Simulation summary

ordered Hf<sub>2.75</sub>Ti<sub>0.25</sub>N<sub>4</sub> (#6) was studied in HSE06 (remark: doubtful: the cell and its end members may not have kept one structure), where its mixing energy relative to Hf<sub>3</sub>N<sub>4</sub> and Ti<sub>3</sub>N<sub>4</sub> in the Pnma structure equals 4.214 meV atom⁻¹.